Simulation summary

harmonic transition-state theory on rev-vdW-DF2 predicts that CH<sub>3</sub>CH(CH<sub>3</sub>)OH* dissociation to CH<sub>3</sub>C(CH<sub>3</sub>)OH* + H* on Cl/Ru(0001) with 5.9 Cl atoms/nm² (periodic surface cell of 1.02 square nanometres) (remark: this method missed its lab check on clean surfaces' barriers; the barrier may be too high, as the path starts above the reactants' lowest state; the barrier may be too low, as DFT didn't follow the whole path; may be too fast, as any rise to the separated fragments isn't counted) has a log10 of the rate constant of the forward reaction in s⁻¹ at 200 °C of 0.0, a log10 of the rate constant of the forward reaction in s⁻¹ at 300 °C of 2.4, a log10 of the rate constant of the forward reaction in s⁻¹ at 400 °C of 4.1 and a log10 of the reactive sticking coefficient at 300 °C, neglecting site blocking by the layer of -6.5.

harmonic transition-state theory on optB88-vdW//rev-vdW-DF2 gives the reaction CH3OH* → CH3O* + H* on Rh(211) precovered with 2.8 CH2CHCH2 per nm² (1.07 nm² cell) (remark: the same calculation in rev-vdW-DF2 missed its lab check on clean surfaces' barriers) a log10 of the rate constant of the forward reaction in s⁻¹ at 200 °C of 6.7, a log10 of the rate constant of the forward reaction in s⁻¹ at 300 °C of 7.8, a log10 of the rate constant of the forward reaction in s⁻¹ at 400 °C of 8.5 and a base-10 logarithm of the per-site reverse rate constant in s⁻¹ at 300 °C and unit coverages of 5.0.

harmonic transition-state theory on RPBE//rev-vdW-DF2 predicts that the elementary step cyclo[CCCH<sub>2</sub>CH<sub>2</sub>CCCHCH]* + O* -> cyclo[CCCH<sub>2</sub>CHCCCHCH]* + OH* on the Ir(100) surface has a lg(k<sub>f</sub>/s⁻¹) at 200 °C, site-normalised, unit coverages of 1.1, a lg(k<sub>f</sub>/s⁻¹) at 300 °C, site-normalised, unit coverages of 3.2, a lg(k<sub>f</sub>/s⁻¹) at 400 °C, site-normalised, unit coverages of 4.7 and a base-10 logarithm of the per-site reverse rate constant in s⁻¹ at 300 °C and unit coverages of 3.0.

harmonic transition-state theory on RPBE//rev-vdW-DF2 gives the reaction MoO2F2* + Zn* → MoO2F* + ZnF* on Mo(110) precovered with 14.3 Zn per nm² (1.12 nm² cell) (remark: the barrier may be too low, as DFT didn't follow the whole path; only an estimate, as no saddle converged; may be too fast, as any rise to the separated fragments isn't counted) a lg(k<sub>f</sub>/s⁻¹) at 200 °C, site-normalised, unit coverages of 9.3, a lg(k<sub>f</sub>/s⁻¹) at 300 °C, site-normalised, unit coverages of 9.9 and a lg(k<sub>f</sub>/s⁻¹) at 400 °C, site-normalised, unit coverages of 10.3.